Computed values

Formula, Case, Functional, Remark, Point-defect segregation energy from bulk MoSi₂ (negative if exothermic) [eV]
diffusion of the pair of substitutional Sn and a vacancy on Si sites along the (114)[1-10] symmetric tilt grain boundary in C11b MoSi2, -, RPBE, "not checked against measurements; may be too low, as the bulk's cell is small", -3.68
diffusion of the interstitial N along the coincidence interface of tetragonal MoSi2(110) with N-terminated WC-type TaN(0001), "matched at 4:9 surface cells, rotated by 0.1°, TaN strained by 2.8% and 2.5%", RPBE, the same calculation in r2SCAN missed its lab check; an idealized interface; some host atoms leave their sites in the lowest form, -3.30
diffusion of the pair of substitutional Cl and a vacancy on Si sites along the coincidence interface of tetragonal MoSi2(110) with N-terminated TiN(111), "matched at 4:9 surface cells, rotated by 0.1°, TiN strained by 0.9% and 0.6%", DFT-PBEsol, the same calculation in r2SCAN missed its lab check; an idealized interface, -2.68
diffusion of the interstitial C along the coincidence interface of tetragonal MoSi2(110) with Ti(0001), "matched at 4:9 surface cells, rotated by 0.1°, Ti strained by 2.8% and 2.5%", DFT-PBEsol, the same calculation in r2SCAN missed its lab check; an idealized interface; the defect probably lies lower away from the interface, -5.10